Computed values

[rev-vdW-DF2 on r2SCAN+rVV10 geometries] one Cu atom on free-standing monolayer 1H-MoS2 with Re in place of one Mo (remark: not checked against measurements; assumes that the spin changes freely): through-sheet diffusion barrier from where the atom lands = 3.34 eV